Calculated properties

| formula | space group | system | theory | result |
|---|---|---|---|---|
| cubic Ti4Ni7AgAl4 | P-43m | - | r²SCAN | volume 13 Å³/atom |
| Y8Ge5Sn | I-4 | As substituting for Ge (site 1 of 2), 1 in 10 | r²SCAN | lattice constant a 8.936 Å; lattice constant c 8.874 Å; mean distance from the doped site to its 8 nearest neighbours 3.087 Å; change in volume per atom -0.419 % |
| trigonal Ti2SnO6 | P-31m | - | GGA-PBEsol | theoretical widest gap near the Fermi level 1.898 eV; theoretical gap between filled and empty levels 1.898 eV |
| SnZrNb2S8 | P3m1 | neutral S-on-Sn antisite, 48-atom cell | HLE17 | density of states within about 0.4 eV of the Fermi level 0.386 states/eV per atom |